Compound, Symmetry, Case, Theory, Result
monoclinic Sc3YB2N6, Cm, -1% biaxial strain in the (100) plane, PET-OMAD-S (machine-learned potential), volume 14.3 Å³/atom
FeCoP, Amm2, -, MACE-MPA-0 (machine-learned potential), shear modulus (Hill average) 89.79 GPa; Young's modulus (Hill average) 234.0 GPa